Computed values

[PBE] ordered W0.5Mo0.5Se1.5Te0.5 (P3m1), neutral Mo-on-W antisite (Mo_W) (next to 3 Se and 3 Te), 36-atom host supercell, chemical potentials taken from the elemental phases (remark: doubtful: it includes the strain energy of another functional's geometry): E_form = -0.55 eV
[PET-OMat-S (machine-learned potential)] silver aluminum telluride (R-3m), neutral Te-on-Ag antisite (Te_Ag), 28-atom host supercell, chemical potentials taken from the elemental phases: E_form = 0.73 eV
[PBEsol] Mo3S4Te2, neutral vacant S site (Va_S) (site 1 of 4) in a sheet, 27-atom host supercell, chemical potentials taken from the elemental phases: E_form = 2.85 eV
[PBE] GeSi13 (R3m), neutral vacant Si site (Va_Si) (site 9 of 13), 42-site supercell, μ_Si at the Si-rich limit: E_form = 3.47 eV
[PBE] ordered Si0.5Ge0.125Sn0.375 (R3m), neutral Si-on-Ge antisite (Si_Ge), 32-atom host supercell, chemical potentials taken from the elemental phases (remark: doubtful: it includes the strain energy of another functional's geometry): E_form = 0.10 eV
[PET-MAD-S 1.6 (machine-learned potential)] TaNbN (Cm), neutral native Ta interstitial (Ta_i), 27-atom host supercell, chemical potentials taken from the elemental phases: E_form = 8.48 eV
[MACE-MPA-0 (machine-learned potential)] K3Cl2Br (P-6m2), neutral vacant K site (Va_K) (next to 3 Br and 3 Cl), 24-atom host supercell, chemical potentials taken from the elemental phases: E_form = 3.96 eV
[PBE] ordered Cd0.5Zn0.5S0.5Se0.5 (P3m1), neutral interstitial H (H_i), 36-atom host supercell, chemical potentials taken from the elemental phases: E_form = 1.84 eV
[PBEsol] marcasite-type copper diselenide, neutral native Se interstitial (Se_i), 24-site supercell, μ_Se at the Se-rich limit: E_form = 1.97 eV
[PBE] ordered Hg0.5Zn0.5S (Cm), neutral Hg-on-Zn antisite (Hg_Zn) (site 1 of 3), 36-atom host supercell, chemical potentials taken from the elemental phases: E_form = 1.37 eV
[r2SCAN+D3(BJ)+SOC] NaScZn4As4 (P-1), neutral vacant Zn site (Va_Zn) (7-fold site), 30-atom host supercell, chemical potentials taken from the elemental phases (remark: doubtful: it includes the strain energy of another functional's geometry): E_form = 1.73 eV
[r2SCAN] YAlO3 (Pnma), neutral Al vacancy, 40-atom cell, from the pure elements: E_form = 13.19 eV
[PBE] GeSi3O8 (Cmmm), neutral Li interstitial, 24-atom cell, from the pure elements (remark: doubtful: it includes the strain energy of another functional's geometry): E_form = 2.70 eV
[PBE] Ga3Al2BAsSb5 (P1), neutral interstitial H (H_i), 24-atom host supercell, chemical potentials taken from the elemental phases (remark: doubtful: it includes the strain energy of another functional's geometry): E_form = 0.54 eV
[LDA] BeZnO2 (P3m1), neutral Zn vacancy, 36-atom cell, from the pure elements (remark: doubtful: it includes the strain energy of another functional's geometry): E_form = 5.68 eV
[PBEsol] tetragonal BTO (P4mm), neutral vacant Ba site (Va_Ba), 40-atom host supercell, chemical potentials taken from the elemental phases: E_form = 8.87 eV
[PET-OMat-S (machine-learned potential)] ReRuB4 (P-6m2), neutral interstitial C (C_i), 24-atom host supercell, chemical potentials taken from the elemental phases: E_form = 5.29 eV
[PBE] Hf4C3N (Pm-3m), neutral native Hf interstitial (Hf_i), 32-atom host supercell, chemical potentials taken from the elemental phases: E_form = 11.50 eV
[PBEsol] Pb3SeTe2 (P-3m1), neutral vacant Pb site (Va_Pb) (next to 3 Se and 3 Te), 24-atom host supercell, chemical potentials taken from the elemental phases (remark: doubtful: it includes the strain energy of another functional's geometry): E_form = 2.28 eV
[rev-vdW-DF2] ordered W0.25Mo0.75Se0.5Te1.5 (P3m1), neutral Te-on-Se antisite (Te_Se) (site 1 of 2), 36-atom host supercell, chemical potentials taken from the elemental phases: E_form = 0.49 eV
[SevenNet-0 (machine-learned potential)] Pb6SSe3Te2 (P3m1), neutral interstitial Cu (Cu_i), 48-atom host supercell, chemical potentials taken from the elemental phases: E_form = 0.50 eV
[PBE] willemite-II silicon nitride, neutral native N interstitial (N_i), 28-site supercell, μ_N at the N-rich limit (remark: doubtful: it includes the strain energy of another functional's geometry): E_form = 5.33 eV
[PBEsol] CoAg2Cu (Cm), neutral Co-on-Ag antisite (next to 7 Ag, 3 Co and 2 Cu), 24-atom cell, from the pure elements: E_form = 0.33 eV
[rSCAN] LaNi2P2 (I4/mmm), neutral vacant La site (Va_La), 25-atom host supercell, chemical potentials taken from the elemental phases (remark: doubtful: it includes the strain energy of another functional's geometry): E_form = 4.63 eV